Calculated properties

Formula, Symmetry, System, Method, Remark, Result
LuCaSi2, "Amm2, No. 38", -, MS-B86bl, -, DOS near EF (about ±0.2 eV) 0.485 states/eV per atom; average vF 4.221 10⁵ m/s
Pb2Si5C, P3m1, on the lattice of Sn2Si5C, v2-sregTM, -, DOS near EF (about ±0.2 eV) 0.295 states/eV per atom
TiZrTe4, "P2/m, No. 10", +2.4% biaxial strain in the (100) plane, r²SCAN+D3(BJ), "doubtful: the average over energy may be far from the value at the Fermi level itself, and can even change the other way", DOS near EF (about ±0.2 eV) 0.319 states/eV per atom
BaIrPb, P4/nmm, at 6 GPa, PBEsol+SOC, -, DOS near EF (about ±0.2 eV) 0.731 states/eV per atom
Al3RhZn2, "R-3m, No. 166", at 10 GPa, BLYP, -, DOS near EF (about ±0.2 eV) 0.308 states/eV per atom
Pd6AlTe, "P4/mmm, No. 123", -, r²SCAN+SOC, -, DOS near EF (about ±0.2 eV) 0.514 states/eV per atom
Mn5Sc, "P6/mmm, No. 191", on the lattice of ScCo5, r2SCAN, -, DOS near EF (about ±0.2 eV) 1.472 states/eV per atom; spin polarisation of the electronic states near the Fermi level 55.68 %; max. atomic spin moment ms 1.115 μB
GaPtTi, "P6_3/mmc, No. 194", -, PBEsol, -, DOS near EF (about ±0.2 eV) 0.592 states/eV per atom
GaPt2, "P6_3/mmc, No. 194", -, r²SCAN+SOC, -, DOS near EF (about ±0.2 eV) 0.291 states/eV per atom
AlB2-type TiB2, -, -, r²SCAN+rVV10, -, DOS near EF (about ±0.2 eV) 0.129 states/eV per atom
PdRuP, "F-43m, No. 216", -, HSE06, -, DOS near EF (about ±0.2 eV) 0.295 states/eV per atom; average vF 9.447 10⁵ m/s; G_VRH 89.95 GPa; modulus of elasticity (Hill average) 240.0 GPa; C11 492.3 GPa; C12 115.0 GPa
Al2Ir2FeMnTa2, "P-4m2, No. 115", -, HSE12, -, DOS near EF (about ±0.2 eV) 0.101 states/eV per atom; spin polarisation of the electronic states near the Fermi level 96.46 %; max. atomic spin moment ms 1.884 μB